DFT-PBE run on cubic SrZrO3 (Pm-3m), Ta substituting for Zr, 1 in 8 finished: unit-cell parameter a = 4.158 Å, mean dopant–neighbour distance over the 6 closest atoms = 2.018 Å, change in average atomic volume = -0.953 %
DFT-PBEsol run on monoclinic ZrTiSi2 (P2_1/m) finished: minimum nearest-neighbour distance = 2.411 Å
DFT-PBEsol run on HfTiC2 (Pmmn), (010) surface, 4.5 Å film finished: mean density of states in a window of roughly ±0.2 eV centred on E_F = 0.159 states/eV per atom
DFT (LDA) run on AuSn2 (Pbca), (100) surface, 3.5 Å film (remark: doubtful: it includes the strain energy of another functional's geometry) finished: surface energy = 0.76 J m-2
DFT-PBE run on cubic nickel oxide (Fm-3m), (0 0 1) slab, 6.3 Å thick layer (remark: not the ground state) finished: surface energy = 0.63 J m-2
DFT-PBEsol run on orthorhombic TiGeSi (Fdd2), substitutional aluminum on the silicon site (Al_Si), 1 out of 12 finished: mean density of states in a window of roughly ±0.4 eV centred on E_F = 0.384 states/eV per atom
DFT-PBE run on triclinic ScInSiGeO7 (P1), substitutional fluorine on the oxygen site (F_O) (site 2 of 7), 1 out of 21 finished: ΔE_sub = 0.88 eV
SCAN run on tetragonal TiWTe8 (P422), (1 1 0) slab, 9.1 Å thick layer finished: work function = 4.02 eV
DFT-PBE run on monoclinic W2MoGe2Si4 (Cm), neutral silicon vacancy (V_Si) (next to 2 Ge, 3 Si and 5 W), pure-element reservoirs, 27-atom supercell (remark: doubtful: it includes the strain energy of another functional's geometry) finished: formation energy E_f = 2.36 eV
DFT-r2SCAN run on IrPt3Si4 (Pm), Ga substituting for Si (site 1 of 4), 6.25% Ga finished: mean density of states in a window of roughly ±0.4 eV centred on E_F = 0.203 states/eV per atom
PBE0@PBE run on orthorhombic GeSiO4 (C222_1), (1 1 0) slab, 5.0 Å thick layer finished: calculated minimum direct energy gap = 7.167 eV
DFT-PBE run on trigonal WMo3N4 (P-3m1), neutral oxygen interstitial defect (O_i), pure-element reservoirs, 32-atom supercell (remark: doubtful: it includes the strain energy of another functional's geometry) finished: formation energy E_f = 4.64 eV
optB88-vdW run on Y2ScAlO6, (11-20) film, about 8 Å thick finished: ionization potential (IP) = 6.45 eV
DFT-PBEsol run on zinc-blende aluminum arsenide, (1 1 0) slab, 12.0 Å thick layer finished: conduction band minimum below the vacuum level = 4.45 eV; vs measured: AlAs (F-43m): electron affinity 3.5 eV (approximate value)
DFT-PBEsol run on 3C-gallium phosphide finished: hole effective mass (harmonic mean over directions) = 0.206 m₀; vs measured: hole mass 0.5 m_e (mean value)
PET-OMat-S (machine-learned potential) run on orthorhombic CSi7 (Amm2), neutral silicon vacancy (V_Si) (site 3 of 5), Si-rich environment, 32 atoms per supercell finished: formation energy E_f = 2.14 eV